First-principles data

[r2SCAN meta-GGA] olivine-type magnesium thioaluminate: optical dielectric constant = 4.97, ε_ion = 4.89, refractive index (RI) = 2.23, birefringence = 0.107, sub-bandgap reflectance = 0.145, α_e = 18.3 Å³ per formula unit
[HSE06 with spin–orbit coupling] RbSb2 in C2/m, p-type transport: thermopower at 900 K for a doping level of 1e+18 cm⁻³ = 303 uV/K, thermopower at 900 K for a doping level of 1e+19 cm⁻³ = 390 uV/K, thermopower at 900 K for a doping level of 1e+20 cm⁻³ = 206 uV/K, thermopower at 900 K for a doping level of 1e+21 cm⁻³ = 63 uV/K
[r²SCAN+rVV10] Sb2Te2S in R-3m, at 300 K: median v_g (heat carriers, lowest-κ direction) = 1.1 km s⁻¹, median relaxation time τ of the heat carriers in the most thermally resistive direction = 50 ps
[r2SCAN meta-GGA] MgZr(PO4)2·4H2O in P-1: specific heat at constant volume at 298 K = 0.878 J/g·K